Simulation summary

Crystal; Space group; Functional; Bulk modulus [GPa]
orthorhombic LaInSe3; Pnma; PBEsol; 57
Ag3AuCu2Sn2; Amm2; SevenNet-0 (machine-learned potential); 85
CaZr2TeO8; Cmmm; HSEsol; 195
tetragonal Cd4SSe2Te; P-4m2; PET-OMAD-S (machine-learned potential); 50
BaIrNiZn; R3m; PBEsol; 79
Cs2Rb2BeAsP; R3m; PBEsol; 15
tetragonal lithium arsenate; I-42m; HSE06; 72
orthorhombic HfZr2Au3Ag3Zn3; Imm2; PET-OMat-S (machine-learned potential); 119
rhombohedral Ga5N2P2As; R3m; PET-OMat-S (machine-learned potential); 85
rhombohedral CuAu2In4; R-3m; PBEsol; 80
trigonal Hf2ZrCN2; P3m1; SevenNet-l3i5 (machine-learned potential); 246
TaIrRuAl; R3m; MACE-MPA-0 (machine-learned potential); 278
monoclinic VWCN; Pm; MACE-MPA-0 (machine-learned potential); 367
hexagonal scandium monoselenide; P6_3/mmc; PBEsol; 91
Nb2WMo; F-43m; PET-OMAD-S (machine-learned potential); 210
trigonal TiV5; P-3m1; PBEsol; 177
cubic ZrGa7; Fm-3m; PET-MAD-S 1.6 (machine-learned potential); 82
orthorhombic Cd4HgTe5; Imm2; Stillinger-Weber (force field); 43
hexagonal Mo6RuAlC4; P-6m2; PBEsol; 270
tetragonal SrCuSi3; I4mm; PBEsol; 87
MoRh2; Cmcm; SevenNet-l3i5 (machine-learned potential); 254
orthorhombic Lu4Se3S3; Pmc2_1; PET-OMat-S (machine-learned potential); 68
orthorhombic Mn4FeNi3; Fmm2; MACE-MPA-0 (machine-learned potential); 123
ZnInF5; C2/c; PBEsol; 95